Simulation summary

Calculations on InAl₃ZnCdO₈ (space group Cm, monoclinic) with r²SCAN (remark: doubtful) yield a hole mass (harmonic mean over directions) of 1.568 m_e.

Calculations on Ra3Sr2CaSe3Te3 (space group Cm) with r2SCAN+D3(BJ)-ATM yield a hole mass (harmonic mean over directions) of 0.495 m_e.

With GGA-PBEsol, we obtain for Cu₂MgSiS₄ (space group I4̄2m, tetragonal) a hole mass (harmonic mean over directions) of 0.615 m_e, a shear modulus (Hill average) of 30.14 GPa, a Young's modulus (Hill average) of 80.77 GPa, an elastic constant C11 of 113.7 GPa and an elastic constant C12 of 76.87 GPa.

With r²SCAN, we obtain for Rb₂SeCl₄IBr (space group I4mm, tetragonal) a hole mass (harmonic mean over directions) of 1.437 m_e and a highest zone-centre vibration of the computed cell of 264.2 cm⁻¹.

Calculations on KAlSi (space group P63/mmc) with PBEsol+SOC yield a hole mass (harmonic mean over directions) of 0.266 m_e.

Calculations on SnB₂O₃Br₂ (space group P31m, trigonal) with r²SCAN (remark: doubtful) yield a hole mass (harmonic mean over directions) of 0.674 m_e.

Calculations on Cd₄MgO₅ (space group I4̄, tetragonal) with r2SCAN+D4 yield a hole mass (harmonic mean over directions) of 0.483 m_e.

Calculations on BaRa2PbF8 (space group P4/mmm) with WC yield a hole mass (harmonic mean over directions) of 3.808 m_e.

With LDA, we obtain for CuNa₄RbO₂Se (space group P4/mmm, tetragonal) a hole mass (harmonic mean over directions) of 0.720 m_e.

Calculations on PdScP (space group F4̄3m, cubic) with GGA-PBEsol yield a hole mass (harmonic mean over directions) of 0.242 m_e, a shear modulus (Hill average) of 43.54 GPa, a Young's modulus (Hill average) of 117.6 GPa, an elastic constant C11 of 164.4 GPa and an elastic constant C12 of 114.0 GPa.

Calculations on Al₅InAs₃Sb₃ (space group P3m1, trigonal) with TASK yield a hole mass (harmonic mean over directions) of 0.278 m_e.

Calculations on Al₄GaInAs₆ (space group P3m1, trigonal) with r²SCAN yield a hole mass (harmonic mean over directions) of 0.287 m_e.

Calculations on Ga4AlAs2Sb3 (space group Cm) with HSE06 yield a hole mass (harmonic mean over directions) of 0.130 m_e.

Calculations on InBiLaS₄Cl (space group Cm, monoclinic) with WC (remark: doubtful) yield a hole mass (harmonic mean over directions) of 1.326 m_e.

With TASK, we obtain for AlIn3Ge2S2 (space group C2) a hole mass (harmonic mean over directions) of 0.620 m_e.

With WC, we obtain for Hf₂Pb₃O₇ (space group I4/mmm, tetragonal) a hole mass (harmonic mean over directions) of 0.523 m_e.